Simulation summary

| formula | symmetry | system | functional | remark | result |
|---|---|---|---|---|---|
| α-GaN | - | complex of an interstitial fluorine atom and a cadmium-on-gallium substitution, in its lowest form at each charge | hybrid DFT (HSE06) | the pair may not be bound; not checked against measurements | lowest principal value of the elastic dipole (positive if it expands the crystal) (charge -2, Fermi level at the valence band top) 19.6 eV; middle principal value of the elastic dipole (positive if it expands the crystal) (charge -2, Fermi level at the valence band top) 20.8 eV; highest principal value of the elastic dipole (positive if it expands the crystal) (charge -2, Fermi level at the valence band top) 23.2 eV |
| monoclinic ZrO2 | - | complex of a vacant oxygen site and a calcium-on-zirconium substitution, in its lowest form at each charge | DFT (r2SCAN) | not checked against measurements | lowest principal value of the elastic dipole (positive if it expands the crystal) (charge -2, Fermi level at the valence band top) 5.1 eV; middle principal value of the elastic dipole (positive if it expands the crystal) (charge -2, Fermi level at the valence band top) 5.9 eV; highest principal value of the elastic dipole (positive if it expands the crystal) (charge -2, Fermi level at the valence band top) 14.1 eV |
| bromellite (BeO) | - | complex of an interstitial hydrogen atom and a lithium-on-beryllium substitution, in its lowest form at each charge | DFT (r2SCAN) | the pair may not be bound; not checked against measurements | lowest principal value of the elastic dipole (positive if it expands the crystal) (charge -2, Fermi level at the valence band top) 9.2 eV; middle principal value of the elastic dipole (positive if it expands the crystal) (charge -2, Fermi level at the valence band top) 21.3 eV; highest principal value of the elastic dipole (positive if it expands the crystal) (charge -2, Fermi level at the valence band top) 22.4 eV |
| rhombohedral perovskite AlLaO3 | - | interstitial lithium atom, in the lowest form on its migration path | hybrid DFT (HSE06) | rough, as the host's stress is far from linear; depends on the cell's size; not checked against measurements | lowest principal value of the elastic dipole (positive if it expands the crystal) (charge +1, Fermi level at the valence band top) 1.9 eV; middle principal value of the elastic dipole (positive if it expands the crystal) (charge +1, Fermi level at the valence band top) 6.2 eV; highest principal value of the elastic dipole (positive if it expands the crystal) (charge +1, Fermi level at the valence band top) 19.0 eV |
| 4H-SiC | P6_3mc, no. 186 | complex of interstitial carbon and a titanium-on-silicon substitution, in its lowest form at each charge | DD-r2SCAN | not checked against measurements | lowest principal value of the elastic dipole (positive if it expands the crystal) (charge -1, Fermi level at the valence band top) 13.7 eV; middle principal value of the elastic dipole (positive if it expands the crystal) (charge -1, Fermi level at the valence band top) 20.0 eV; highest principal value of the elastic dipole (positive if it expands the crystal) (charge -1, Fermi level at the valence band top) 42.5 eV |
| β-Ga2O3 | - | complex of a silicon-on-gallium substitution and a lithium-on-gallium substitution, in its lowest form at each charge | DFT (r2SCAN) | the supercell may bias an open shell's anisotropy; not checked against measurements | lowest principal value of the elastic dipole (positive if it expands the crystal) (charge 0) -7.4 eV; middle principal value of the elastic dipole (positive if it expands the crystal) (charge 0) -4.2 eV; highest principal value of the elastic dipole (positive if it expands the crystal) (charge 0) -1.7 eV |
| HfZrO4 | Pc | Al on Zr's site next to Ti on Hf's site, an ordered alloy, in its lowest form at each charge | hybrid DFT (HSE06) | the pair may not be bound; the supercell may bias an open shell's anisotropy; not checked against measurements | lowest principal value of the elastic dipole (positive if it expands the crystal) (charge -3, Fermi level at the valence band top) -2.1 eV; middle principal value of the elastic dipole (positive if it expands the crystal) (charge -3, Fermi level at the valence band top) 2.4 eV; highest principal value of the elastic dipole (positive if it expands the crystal) (charge -3, Fermi level at the valence band top) 11.4 eV |
| hafnon (HfSiO4) | - | complex of silicon on the hafnium site and a fluorine-on-oxygen substitution, in its lowest form at each charge | DD-r2SCAN | not checked against measurements | lowest principal value of the elastic dipole (positive if it expands the crystal) (charge +1, Fermi level at the valence band top) -22.6 eV; middle principal value of the elastic dipole (positive if it expands the crystal) (charge +1, Fermi level at the valence band top) -8.8 eV; highest principal value of the elastic dipole (positive if it expands the crystal) (charge +1, Fermi level at the valence band top) 7.3 eV |
| rutile SnO2 | P42/mnm | Ni on Sn's site, in its lowest form at each charge | DD-r2SCAN | not checked against measurements | lowest principal value of the elastic dipole (positive if it expands the crystal) (charge 0) -18.2 eV; middle principal value of the elastic dipole (positive if it expands the crystal) (charge 0) -15.5 eV; highest principal value of the elastic dipole (positive if it expands the crystal) (charge 0) -12.7 eV |
| theta-Al2O3 | - | complex of a magnesium-on-aluminum substitution and a hafnium-on-aluminum substitution, in its lowest form at each charge | HSEsol | the supercell may bias an open shell's anisotropy; not checked against measurements | lowest principal value of the elastic dipole (positive if it expands the crystal) (charge -1, Fermi level at the valence band top) 16.1 eV; middle principal value of the elastic dipole (positive if it expands the crystal) (charge -1, Fermi level at the valence band top) 20.9 eV; highest principal value of the elastic dipole (positive if it expands the crystal) (charge -1, Fermi level at the valence band top) 27.1 eV |
| C | Fd-3m | Be on C's site next to N on C's site, in its lowest form at each charge | DFT (r2SCAN) | - | lowest principal value of the elastic dipole (positive if it expands the crystal) (charge +1, Fermi level at the valence band top) 7.9 eV; middle principal value of the elastic dipole (positive if it expands the crystal) (charge +1, Fermi level at the valence band top) 7.9 eV; highest principal value of the elastic dipole (positive if it expands the crystal) (charge +1, Fermi level at the valence band top) 14.8 eV |